Computed values

DFT-LDA gives RbCl3 (R-3m) a ΔEf of -1.19 eV per atom. vdW-DF3-opt1 gives the (10-10) surface of AuNiBi2 (P-3m1) (15.0 Å film) a calculated energy band gap of 0.00 eV. DFT (PBEsol) gives a neutral vanadium-on-molybdenum antisite defect (site 1 of 4) in V3Mo5N8 (P2/m) (relative to the pure elements, supercell of 32 atoms) a defect formation enthalpy ΔHf of -1.48 eV. DFT (r2SCAN) gives a neutral Tl vacancy (site 2 of 2) in FrTl3I4 (Cmmm) (32-atom cell, from the pure elements) a defect formation enthalpy ΔHf of 2.06 eV. optB88-vdW gives Hf3Ti3CoSb2 (P-62m) a volume of 19.3 Å3/atom. hybrid DFT (HSE06) gives the (100) surface of VW8 (I4/mmm) (14.1 Å film) (remark: doubtful: it includes the strain energy of another functional's geometry) a surface energy per unit area of 4.55 J m-2. DFT (r2SCAN) gives MgMnCr4Se8 (I-4m2) an a-axis length of 7.558 angstrom and a lattice parameter c of 10.69 angstrom. HSE06+D3 predicts that an ultrathin sheet of ScPoBr (Pmmn) (2L) has an average nearest-neighbor distance of 2.779 angstrom, a height difference Δz between the highest and lowest atoms of 13.93 angstrom and an average interlayer spacing of 8.136 angstrom.